orthorhombic SrAgIn (space group Imm2, No. 44) by DFT (LDA) (remark: doubtful: it includes the strain energy of another functional's geometry) -> energy of formation -0.41 eV/atom
wurtzite HgSe by DFT-PBEsol -> energy of formation -0.20 eV/atom; vs experiment: HgSe (α, F-43m): formation enthalpy = -57.011 kJ/mol (298 K)
In2Ga2Se3Te (space group Cm) by DFT (LDA) (remark: doubtful: it includes the strain energy of another functional's geometry) -> energy of formation -0.42 eV/atom
tetragonal AgCu (space group P4/mmm, No. 123) by RPA@r2SCAN -> energy of formation 0.09 eV/atom
trigonal LaAu2AgZn2 (space group P-3m1, No. 164) by hybrid DFT (HSE06) (remark: doubtful: it includes the strain energy of another functional's geometry) -> energy of formation -0.49 eV/atom
tetragonal Ti3Ru2Ir (space group P4/mmm, No. 123) by hybrid DFT (HSE06) -> energy of formation -0.99 eV/atom
CaY3Pt4Zn2 (space group C2) by DFT-PBEsol -> energy of formation -0.98 eV/atom
rhombohedral KIrS2 (space group R-3m, No. 166) by DFT (r2SCAN) -> energy of formation -0.89 eV/atom
rhombohedral Cd3SnS3Te (space group R3m, No. 160) by r2SCAN+rVV10 -> energy of formation -0.60 eV/atom
monoclinic NaSbO2 (space group C2/c, No. 15) by DFT-PBEsol -> energy of formation -1.57 eV/atom
Sc2PbHfO6 (space group R3) by DFT-PBEsol -> energy of formation -3.04 eV/atom
tetragonal LiCuInAlSe4 (space group I-4, No. 82) by hybrid DFT (HSE06) -> energy of formation -0.91 eV/atom
monoclinic Cu2CdGeTe2Se2 (space group C2, No. 5) by BLYP+D3(BJ) -> energy of formation -0.08 eV/atom
hexagonal HfTa2Nb3N6 (space group P-6m2, No. 187) by PET-OMat-S (machine-learned potential) -> energy of formation -1.20 eV/atom
orthorhombic Ti2NbMoN2 (space group Imm2, No. 44) by DFT (r2SCAN) -> energy of formation -1.02 eV/atom
monoclinic MgCuInTeS2 (space group Cm, No. 8) by MACE-MPA-0 (machine-learned potential) -> energy of formation -0.67 eV/atom
monoclinic TaW2MoP4 (space group C2, No. 5) by DFT (r2SCAN) -> energy of formation -0.64 eV/atom
triclinic Ca2MgAl2Se6 (space group P1, No. 1) by optB86b-vdW (remark: doubtful: it includes the strain energy of another functional's geometry) -> energy of formation -1.23 eV/atom
rhombohedral WC2 (space group R-3m, No. 166) by BEEF-vdW -> energy of formation 1.19 eV/atom
monoclinic BaSr4Te5 (space group C2/m, No. 12) by AM05 (remark: doubtful: it includes the strain energy of another functional's geometry) -> energy of formation -1.71 eV/atom
tetragonal In5P3Sb2 (space group I-4m2, No. 119) by r2SCAN+D4 -> energy of formation -0.26 eV/atom
orthorhombic LaYRu2Co2B4 (space group C222, No. 21) by AM05 (remark: doubtful: it includes the strain energy of another functional's geometry) -> energy of formation -0.49 eV/atom
monoclinic InAlTe3 (space group Cc, No. 9) by hybrid DFT (HSE06) -> energy of formation -0.51 eV/atom
cubic VFeCoGe (space group F-43m, No. 216) by RPA@PBEsol (remark: doubtful: it includes the strain energy of another functional's geometry) -> energy of formation -0.23 eV/atom